First-principles data

C vacancy near the interface of SiO2 on 4H-SiC(11-20), in 4H-SiC, 3.8 Å from interface 2, site coordinated by 4 Si by HSE06 (remark: one site in one model) → M_tot (spin) for charge state +2 0.00 Bohr magnetons, shortest Si···Si separation across the vacancy, charge state +2 3.25 Å
complex of a regular Si–Si bond and added O close to the Si(001)–SiO₂ interface (structural model 3), 1.6 Å deep in Si, measured from interface 1 by HSE06 (remark: one site in one model; the defect moves or rebonds away from this site) → M_tot (spin) for charge state +2 0.00 Bohr magnetons, nearest-neighbour distance of the O atom (O–Si), q = +2 1.681 Å, IAO partial charge on O (charge state +2) -0.82 e
N_O-H complex near the a-Al₂O₃/a-InGaZnO₄ interface, distance from interface 2 into the amorphous InGaZnO₄: 2.7 Å by HSE06 (remark: one site in one model; its depth differs with its charge) → M_tot (spin) for charge state +3 1 Bohr magnetons, highest Hirshfeld atomic spin density, on N, q = +3 0.59 Bohr magnetons
V_O near the a-HfO₂/a-In₂O₃ interface, 6.5 Å deep in the a-In₂O₃ layer measured from interface 1, bonded to 4 In by HSE06 (remark: one site in one model; a charge may be bound only by the small cell) → M_tot (spin) for charge state +1 1 Bohr magnetons, shortest In···In separation across the vacancy, charge state +1 3.56 Å, highest Hirshfeld atomic spin density, on In, q = +1 0.10 Bohr magnetons